compound & space group & functional & result \\
\hline
Hf7Ti2O9 & P-62m & r2SCAN+U & mass density 11.38 g/cm^3; decomposition energy ΔE$_{d}$ (compound minus competing phases) 164 meV/atom; total density of states (TDOS) at E$_{F}$ 0.02 per eV per atom \\
RhIrSe$_{3}$ & No. 14 & HSE06 hybrid DFT & calculated smallest direct gap 0.60 eV \\